DFT results

* Ni₅Be₂H₂ (#139): GGA-PBEsol ρ(300 K) for 8 nm × 8 nm wire 13.7 uOhm cm
* CoSn-type NiIn: GGA-PBEsol ρ(300 K) for 8 nm × 8 nm wire 8.5 uOhm cm